{"formula": "hydroxylated α-quartz SiO2(0001) (9.7 geminal OH/nm²)", "case": "Cl atom (bonded to Al; one of 3 alike) of intact adsorbed AlCl3, coverage 0.70 per nm²", "xc": "r2SCAN ΔSCF on r2SCAN+rVV10 geometries", "remark": "its lab check passed, but had no case like this", "core-level Cl 2p3/2 binding energy (from the vacuum level of the adsorbate-free surface, calibrated to one measured line) [eV]": 204.76}
{"formula": "Ru(0001), with a quarter layer of O in hcp hollows (2×2)", "case": "Cl atom (bonded to Mo, and to Ru of the surface; one of 2 alike) of intact adsorbed MoO2Cl2, coverage 0.99 per nm²", "xc": "r2SCAN ΔSCF on r2SCAN+rVV10 geometries", "remark": "its lab check passed, but had no case like this; at best metastable, as a reacted form is lower", "core-level Cl 2p3/2 binding energy (from the Fermi level, calibrated to one measured line) [eV]": 198.37}
{"formula": "hydroxylated α-Al2O3(0001) surface with 15.3 bridging OH groups per nm²", "case": "Cl atom (in Cl3Hf; bonded to Hf; accepting an H bond from O; Cl-Hf 2.44 Å) of the adsorbed product of the step O-H* + HfCl4 → O-HfCl3* + HCl, coverage 0.73 per nm²", "xc": "HSE06 ΔSCF on r2SCAN+rVV10 geometries", "remark": "its lab check passed, but had no case like this; the product may have lower forms", "core-level Cl 2p3/2 binding energy (from the vacuum level of the adsorbate-free surface, calibrated to one measured line) [eV]": 202.43}
{"formula": "clean Ir(111) surface", "case": "Cl atom (in ClSi; bonded to Si) of reacted SiH3Cl (split into ClSi (on Ir) and 3 × H (on Ir)), coverage 0.98 per nm²", "xc": "PBEsol ΔSCF on r2SCAN+rVV10 geometries", "remark": "its lab check passed, but had no case like this; other products may be lower", "core-level Cl 2p3/2 binding energy (from the Fermi level, calibrated to one measured line) [eV]": 199.57}
{"formula": "bare Si(100), with buckled dimers (p(2×2))", "case": "Cl atom (bonded to Si of the surface) of reacted SiMe2Cl2 (split into C2H6ClSi (on Si) and Cl (on Si)), coverage 0.85 per nm²", "xc": "PBEsol ΔSCF on r2SCAN+rVV10 geometries", "remark": "its lab check passed, but had no case like this; other products may be lower", "core-level Cl 2p3/2 binding energy (from the vacuum level of the adsorbate-free surface, calibrated to one measured line) [eV]": 204.05}
{"formula": "hydroxylated rutile SnO2(110), with 4.7 terminal OH and 4.7 bridging OH per nm²", "case": "Cl atom (in ClMoO2; bonded to Mo) of the adsorbed product of the step O-H* + MoO2Cl2 → O-MoO2Cl* + HCl, coverage 0.78 per nm²", "xc": "HSE06 ΔSCF on r2SCAN+rVV10 geometries", "remark": "its lab check passed, but had no case like this; the product may have lower forms", "core-level Cl 2p3/2 binding energy (from the vacuum level of the adsorbate-free surface, calibrated to one measured line) [eV]": 204.37}
{"formula": "bare Cu(111)", "case": "Cl atom (bonded to Si; one of 2 alike) of intact adsorbed SiCl2, coverage 1.14 per nm²", "xc": "RPBE ΔSCF on r2SCAN+rVV10 geometries", "remark": "its lab check passed, but had no case like this; at best metastable, as a reacted form is lower", "core-level Cl 2p3/2 binding energy (from the Fermi level, calibrated to one measured line) [eV]": 198.87}
{"formula": "clean RuAl(110)", "case": "Cl atom (in ClSi; bonded to Si) of reacted Si2Cl6 (split into Cl3Si2 (on Ru) and 3 × Cl (on Al and Ru)), coverage 1.00 per nm²", "xc": "r2SCAN ΔSCF on r2SCAN+rVV10 geometries", "remark": "its lab check passed, but had no case like this; other products may be lower", "core-level Cl 2p3/2 binding energy (from the Fermi level, calibrated to one measured line) [eV]": 199.41}